{"formula": "Pb5HgSe6", "sg": "C2/m", "case": "+1.5% biaxial strain in the (001) plane", "xc": "B3PW91", "computed smallest direct gap [eV]": 1.602}
{"formula": "Cu4Zr2Te5S", "sg": "Cm", "xc": "r2SCAN0", "computed smallest direct gap [eV]": 1.705}
{"formula": "Rn", "sg": "Im-3m", "case": "at 3 GPa", "xc": "LDA", "computed smallest direct gap [eV]": 4.319}
{"formula": "PtF4 (platinum(IV) fluoride)", "sg": "I41md", "case": "+1.5% uniaxial strain along [110]", "xc": "r2SCAN", "computed smallest direct gap [eV]": 1.792}